DFT results

formula  case  method  remark  ²⁷Al principal hyperfine constant Aii (smallest in magnitude) [MHz]  intermediate-magnitude principal value of the ²⁷Al hyperfine tensor [MHz]  largest-magnitude principal value of the ²⁷Al hyperfine tensor [MHz]
w-AlN  Ti(Al)-Mg(Al) complex, charge -1, spin 1/2, about Cs symmetry, nucleus: Al with 4 N at 1.84 to 1.90 Å, 3.12 Å from the atom with the most spin, mean of 2 alike  HSE06  the isotropic part lacks core polarization  6.30  6.48  9.12